First-principles data

We ran transition-state theory on ωB97M-V//r²SCAN+rVV10 on the reaction EtOH → OEt* + H* (by O-H scission, opening one of the surface's Si-N bonds; EtOH = ethanol) on amorphous Si3N4 with 4.3 NH2 and 4.3 NH per nm² (1.16 nm² cell, gas at 10 Pa) (remark: r2SCAN+rVV10 missed its lab check on sticking probabilities; its edge-sharing tetrahedra may be unusually reactive; one patch of a glass that a learned potential made; the product can fall back, so it assumes a further step that takes 1 s; the slab has a lower form) and found that its log10 of the net turnover frequency in s⁻¹ at 150 °C, neglecting competing reactions is -7.0, its log10 of the net turnover frequency in s⁻¹ at 250 °C, neglecting competing reactions is -5.8, its log10 of the net turnover frequency in s⁻¹ at 350 °C, neglecting competing reactions is -5.4 and its log10 of the net turnover frequency in s⁻¹ at 450 °C, neglecting competing reactions is -6.3. When the aqueous oxidation of the Si-Si bond of SiH2(OH)-SiH2BH3⁻ (a cluster model of boron-doped silicon) by H2O2 (3 additional explicit water molecules, 1 M etchant, stepwise oxidation) is calculated with PBE0-D3(BJ)/SMD//B3LYP-D4 (remark: this method missed its lab check), the Gibbs energy change ΔG for forming the prereaction complex from the separated reactants at 25 °C is 15.8 kJ mol⁻¹, the ΔG‡(TS1) relative to separated reactants (Si–O formation + 3 H transfers, 25 °C) is 99.0 kJ mol⁻¹, the G_rel of the intermediate (adduct, 25 °C, separated reactants as reference) is 95.2 kJ mol⁻¹, the ΔG‡ of TS2 measured from the separated reactants at 25 °C (Si–O formation with Si–Si and O–O scission and 3 H transfers) is 110.0 kJ mol⁻¹ and the free energy of the product complex with respect to the isolated reactants at 25 °C is -495.0 kJ mol⁻¹. When the reaction Ta(HN(CH3)2)(N(CH3)2)2N* → Ta(N(CH3)2)2N* + HN(CH3)2* on N-terminated ε-TaN(10-11) is calculated with harmonic transition-state theory on optB88-vdW//rev-vdW-DF2 (remark: the same calculation in rev-vdW-DF2 missed its lab check on barriers), the log10 k_fwd (s⁻¹) at 200 °C is 6.5, the log10 k_fwd (s⁻¹) at 300 °C is 8.0, the log10 k_fwd (s⁻¹) at 400 °C is 9.0 and the 300 °C reverse rate constant per site at unit coverages, log10(k/s⁻¹) is -3.4. When bis(ethylcyclopentadienyl)ruthenium adsorbed on a full inhibitor layer of isopropanol (bound by iPrOH → C3H7O* + ½ H2; 3.8 per nm²), less one molecule per cell, on clean (0001) surface of ruthenium (lateral cell area 1.57 nm², under 10 Pa of gas) is calculated with transition-state theory on optB88-vdW//r²SCAN+rVV10 (remark: not checked against measurements; with estimated vibrations), the log10 of the equilibrium fractional coverage by the intact molecule at 250 °C, ignoring reactions is -4.9.